DFT results

* rutile TiO₂ in No. 136, (Ga_Ti + Ga_Ti) complex, charge -1, spin 1/2, about C2 symmetry, nucleus: Ti with 6 O at 1.82 to 2.16 Å, 2.16 Å from the atom with the most spin: HSE (remark: this charge is never the stable one) spin-up minus spin-down p occupation in the atom's PAW sphere -0.003 electrons, d-projected spin magnetization within the atom's PAW sphere -0.017 electrons
* bare In₀.₅Ga₀.₅As (110) substrate, Si atom (in Cl3Si; bonded to 3 Cl, and to As of the surface) of reacted SiCl4 (split into Cl3Si (on As) and Cl (on Ga)), coverage 0.69 per nm²: PBEsol ΔSCF on r2SCAN+rVV10 geometries (remark: not checked against measurements; the alloy is an ordered stand-in; other products may be lower) Si 2p3/2 BE shift from Si with 4 bonded Cl neighbors in SiCl₄ vapor -2.56 eV
* bare molybdenum (110) substrate, band of the C-C stretch of CH bonded to two C and Co (mixed with the bend of CH bonded to two C and Co; the higher in wavenumber of 2 such; 2 modes per cell) at the reacting site after the step CoCp(CO)2 → Co(C5H5)(CO)* + CO*, 1.1 nm² cell: GGA-PBEsol (remark: the product may have lower forms) mean internuclear distance r of the bonds taking part in the stretch 1.432 Å
* aqueous intermediate for Si-C bond scission in the low-k SiCOH cluster model Si(OH)₃-CH₃ by HF₂⁻, 1 further explicit water, etchant at 1 mol/L, associative path; at this point: adduct: ωB97M-V/SMD//B3LYP-D4 Wiberg bond order between the central Si and the leaving C 0.75, IAO atomic charge at the Si centre 1.83 e, IAO charge q(C) of the leaving atom -0.94 e, Wiberg bond order (WBO) of the new silicon–fluorine bond 0.45